Crystal	Space group	Case	Functional	Remark	Net magnetic moment [μB/atom]
CrZn8 intermetallic	I4/mmm, No. 139	-	DFT-LDA	-	0.35
iron boride (Fe4B3)	C2/c, No. 15	-	DFT (PBEsol)	-	0.89
GdHg intermetallic	Pm-3m, No. 221	(110) surface plane, 10.4 Å film	DFT (PBEsol)	-	3.68
CrFe5Ni6 intermetallic	C2/m, No. 12	-	DFT (PBEsol)	doubtful	1.11
Ti4Fe5Al intermetallic	P4/mmm, No. 123	(110) surface plane, 4.1 Å film	DFT (PBEsol)	doubtful	0.47
magnesium lanthanum manganese oxide (MgLa2MnO6)	R-3, No. 148	(11-20) surface plane, 8.2 Å film	r²SCAN+rVV10	-	0.30
cesium iridium rhodium bromide (Cs4IrRhBr10)	I4/mmm, No. 139	-	optB88-vdW	-	0.06
VSnGe	P3212	-	DFT (PBEsol)	-	0.08
lithium barium ruthenium oxide (LiBa2RuO6)	Fm-3m, No. 225	-	DFT (PBEsol)	-	0.02
Co2Pt3 intermetallic	I4/mmm, No. 139	-	DFT (PBEsol)	-	0.98
Ba2MnB2O6	C2/m	(100) surface, 12.5 Å film	r²SCAN+rVV10	not the ground state	0.45
Mn2FeAl3	P4/mmm	(101) surface, 5.4 Å film	r2SCAN meta-GGA	-	1.50
MnAl intermetallic	Pmma, No. 51	-	PBEsol+SOC	-	1.12
MnCo4Ni4 intermetallic	I4/mmm, No. 139	(100) surface plane, 3.7 Å film	r2SCAN meta-GGA	doubtful	1.66
manganese telluride (MnTe4)	P4/mcc, No. 124	-	DFT-LDA	not the ground state	0.60
RhNiCuGa intermetallic	-	(110)-oriented film, about 8 Å thick, with Mn for the outermost Cu	r2SCAN meta-GGA	-	0.57